First-principles data

optB86b-vdW predicts that a bilayer of ZrSSe (Se-Zr-S from the bottom) on ZrSe2 midway between AbC AbC and AbC BcA stacking (sites lettered from the bottom, anions in capitals, strained to a common lattice) (remark: not checked against measurements) has a potential step (top vacuum minus bottom vacuum) of 48.2 mV.
BEEF-vdW on rescaled rev-vdW-DF2 geometries gives hexagonal MoSi₂(10-11), Si-terminated, with one Si at 4.5 Å depth replaced by Pd (remark: the same calculation in rev-vdW-DF2 missed its lab check on pure metals) a substitution energy of Pd for Si relative to bulk Pd and bulk Si of 1.53 eV.
G0W0@ωB97X-D3(BJ)//ωB97X-D3(BJ) gives gaseous GeMe3(OtBu) (name: (tert-butoxy)trimethylgermane) a vertical ionization energy from occupied level 7 (counted from the HOMO, degenerate levels as one) of 13.7 eV, a vertical ionization energy from occupied level 8 (counted from the HOMO, degenerate levels as one) of 14.0 eV, a vertical ionization energy from occupied level 9 (counted from the HOMO, degenerate levels as one) of 14.4 eV, a vertical ionization energy from occupied level 10 (counted from the HOMO, degenerate levels as one) of 15.1 eV, a vertical ionization energy from occupied level 11 (counted from the HOMO, degenerate levels as one) of 15.4 eV and a vertical ionization energy from occupied level 12 (counted from the HOMO, degenerate levels as one) of 16.5 eV.
HSE06 predicts that an interfacial In dangling bond backed by two P and one O, with Cl added, in Al₂O₃ on In-terminated InP(001) (within InP at 0.3 Å from interface 2, formed by Al₂O₃ and the lower InP(001) surface ending in a cation plane) (remark: one site in one model; the defect moves or rebonds away from this site; the site was built around H, so may be tight; a lower structure may be missing; the passivant also bonds to other atoms; not checked against measurements) has a passivation reaction energy relative to Cl₂ molecules, with the Fermi level at InP midgap (negative if exothermic) of -1.38 eV and a ΔE_pass for HCl → 1/2 H₂ passivation (exothermic < 0), EF at midgap of InP of -0.40 eV.
optB88-vdW//rev-vdW-DF2 predicts that Al(C₂H₅)₃(ads) → Al(C₂H₅)₂(ads) + C₂H₅(ads) on θ-CuAl₂(001) (Al-terminated, I precoverage 6.2 nm⁻²) (1.46 nm² of surface per periodic cell) (remark: the same calculation in rev-vdW-DF2 missed its lab check on clean surfaces' barriers) has a reaction barrier measured from the adsorbed reactant of 1.28 eV and a TS energy vs. gas-phase reactant of 0.45 eV.
HSE06 predicts that the gallium–carbon complex (Ga_Al–C_Al) in sapphire (aluminum oxide) (charge +2, spin 1/2, about C1 symmetry, nucleus: Al with 6 O at 1.86 to 2.02 Å, 2.02 Å from the atom with the most spin) (remark: the isotropic part lacks core polarization) has a smallest-magnitude principal component of A(²⁷Al) of -8.46 MHz, an intermediate-magnitude principal component of A(²⁷Al) of -11.1 MHz and a largest-magnitude principal value of the ²⁷Al hyperfine tensor of -11.3 MHz.
RPBE//rev-vdW-DF2 predicts that the reaction Ti(CH3)2Cp2* → Ti(cyclo[CCHCHCHCH])(CH3)2(Cp)* + H* on Si-terminated C54-TiSi2(111) precovered with 2.8 (Cp) per nm² (1.82 nm² of surface per periodic cell) (remark: the surface itself rearranges; the reactant is unbound in this method, so this means little) has a reaction barrier measured from the adsorbed reactant of 2.69 eV.
optB88-vdW//rev-vdW-DF2 predicts that CH₂OH(ads) on Rh(111) with an initial acetylacetonate coverage of 1.3 per nm² (1.57 nm² cell, acac: acetylacetonate) (remark: the same calculation in rev-vdW-DF2 missed its lab check on clean surfaces) has a formation energy E_f with respect to gaseous CH₄, H₂O and H₂ of 0.81 eV.
HISS gives the vacancy–vacancy complex (Vac_O–Vac_In) in bixbyite indium(III) oxide (Ia-3) (In site with 6 O ligands, mean bond length 2.19 Å, net spin moment 1 μB when the charge is +2 and 0 μB when it is +1) (remark: one charge is never the lowest (negative U); the host also self-traps holes; such barriers missed their lab check, and real ones can be far lower) a classical hole trapping barrier from configuration-coordinate potential energy curves, defect charge +1 before capture of 0.05 eV and a Marcus barrier height for hole trapping at the defect with charge +1 of 0.04 eV.
r2SCAN+rVV10 predicts that the etch step (*O)2SiF2 + HF(g) → (*O)SiF3 + *OH (HF breaking the Si-O back bond; once the site has reacted with 1 HF) on α-quartz SiO2(10-10) with 7.6 vicinal silanols per nm² (1.31 nm² cell) (remark: charges from the smooth valence density) has a Bader charge of the reacting Si atom at the transition state of 3.28 e, a Bader charge of the reacting O atom at the transition state of -1.56 e, a Bader charge of the reacting F atom at the transition state of -0.79 e and a Bader charge of the reacting H atom at the transition state of 0.69 e.
RPBE ΔSCF on r2SCAN+rVV10 geometries gives a surface Si atom (bonded to 4 Ni and Si, and to Cl of the adsorbate; level with the adsorbate-free surface's top heavy atom) beside intact adsorbed GaCl3 on bare NiSi(010), in the setting Pnma, whose b is the shortest axis (coverage 0.89 per nm²) (remark: its lab check passed, but had no case like this; the thin slab distorts; the surface is metastable, as it has a lower form; partly dissociated, with a bond stretched by over 18%; at best metastable, as a reacted form is lower) a binding energy of the Si 2p3/2 photoemission line (zero at the Fermi level, calibrated using one measured line) of 100.00 eV and a Si 2p3/2 BE shift from the substrate signal of 0.33 eV.
rev-vdW-DF2//r2SCAN+rVV10 predicts that the etch step *Ru + *O → RuO(g) (the Ru is an adatom, and takes O from the terrace) on Ru(10-10) with its terrace covered by 1.1 O per nm² (simulation cell with a 0.92 nm² cross-section parallel to the surface) (remark: not checked against measurements; a structure isn't fully relaxed; its electronic state is in doubt; r2SCAN+rVV10's magnetism here may be an artefact) has an activation energy of 0.82 eV and a reverse activation energy from the adsorbed products of 0.84 eV.
DD-PBE0 on HSE06 geometries predicts that the vacancy–gallium complex (Vac_O–Ga_Hf) in ordered Hf₀.₅Zr₀.₅O₂ (Pc) (polar orthorhombic phase, Hf and Zr in alternate (001) planes, charge -2, spin 1/2, on the O site with 2 Hf and 1 Zr at a mean 2.11 Å, about C1 symmetry, nucleus: Zr with 7 O at 2.04 to 2.25 Å, 3.52 Å from the atom with the most spin) (remark: hardly checked against measurements for such a metal; much of the isotropic part may be the PAW potential's error; the isotropic part is numerically unsure by about 3 MHz; the orbital term is left out, and may be large; the isotropic part lacks core polarization) has an isotropic hyperfine parameter a for zirconium-91 of -8.65 MHz.
HSE06 ΔSCF on r2SCAN+rVV10 geometries gives a surface Zr atom (bonded to 6 O, and to Cl of the adsorbate; 1.5 Å below the adsorbate-free surface's top heavy atom; one of 2 alike) beside intact adsorbed MoOCl4 on hydroxylated monoclinic ZrO2(-111), with 4.5 bridging OH per nm² (coverage 0.75 per nm²) (remark: its lab check passed, but had no case like this; a bond of the surface opens; less sure for a transition metal in a compound) a Zr 3d5/2 BE shift from the substrate signal of 0.10 eV.
r2SCAN predicts that an O atom (bonded to 2 Ga and 1 Zn; 3.32 Å from the defect) at interstitial H (charge +1; as a hydroxyl; nearest metals Ga at 2.4 Å, Ga at 2.5 Å, Zn at 2.8 Å, Zn at 2.8 Å and Ga at 3.0 Å) in amorphous GaZnO_x (Ga/Zn = 1/1) (remark: such values missed their lab check; a learned potential made the glass) has a NQCC C_Q for ¹⁷O of 5.79 MHz and a η (EFG) of 0.22.
r2SCAN gives an interstitial Nb atom in amorphous hydrogenated silicon nitride, a-SiN:H, containing 20 at.% H (for q = +2, averaged over cells with only the lowest-energy site of each counted) (remark: the glass is a bond-switching model) a net atomic charge of Nb from Bader analysis of 2.02 e and a total magnetisation of 1 Bohr magnetons.